DFT results

At the r2SCAN on r2SCAN+rVV10 geometries level, reacted SiH3Cl (split into ClSi (on Ru) and 3 × H (on Ru)) on clean Ru(0001) (coverage 0.99 per nm²) (remark: other products may be lower) shows a work function Φ of the adsorbate/substrate system of 5.08 eV.